crystal  space group  theory  C33 [GPa]  C44 [GPa]  Poisson's ratio ν_H in the Hill approximation  speed of sound (longitudinal, polycrystalline) [km/s]  aggregate shear-wave velocity V_S [km/s]  Debye temperature from elastic constants [K]
rhombohedral CdPtH6  R-3  HSE06  78.87  12.93  0.268  2.632  1.483  232.1